rutile titanium(IV) oxide, substitutional Au on the Ti site (Au_Ti), charge +1, atom: Au with 6 O at 1.98 to 2.00 Å, part of the defect; r2SCAN ΔSCF (remark: such values missed their lab check, which had only other elements; the frozen core may make Au's shifts too large); initial-state part of the Au 4f shift (relative to Au on Ti's site at charge -3): 5.88 eV